DFT results

At the HSE06 level, S on O's site next to a vacancy of O in wurtzite ZnO (space group P63mc) (charge +1, spin 1/2, about Cs symmetry, nucleus: Zn with 2 O at 1.93 Å and 1 S at 2.24 Å, with the most spin) (remark: this charge is never the stable one; the isotropic part lacks core polarization) shows an a_iso(⁶⁷Zn) of 99.3 MHz and a b(⁶⁷Zn) (hyperfine convention A∥ = a + 2b) of 8.23 MHz.
According to PBEsol on HSE06 geometries, a Mn substitutional on Ga in InGaZnO4 (IGZO) (space group P2/m, monoclinic) (Ga and Zn ordered in rows, charge -1, spin 5/2, about Cs symmetry, nucleus: Zn with 4 O at 1.93 to 2.01 Å, 3.33 Å from the atom with the most spin, mean of 2 alike) (remark: the isotropic part lacks core polarization) has an a_iso(⁶⁷Zn) of 2.18 MHz and a b(⁶⁷Zn) (hyperfine convention A∥ = a + 2b) of 0.14 MHz.
According to r2SCAN on HSE06 geometries, a Zn–vacancy defect pair (Zn_Ga–V_Ga) in GaN (gallium nitride) (charge -1, spin 3/2, about C1 symmetry, nucleus: Zn with 4 N at 1.97 to 2.04 Å, part of the defect, 1.97 Å from the atom with the most spin) (remark: the isotropic part lacks core polarization) has an a_iso(⁶⁷Zn) of -7.56 MHz and a b(⁶⁷Zn) (hyperfine convention A∥ = a + 2b) of -0.90 MHz.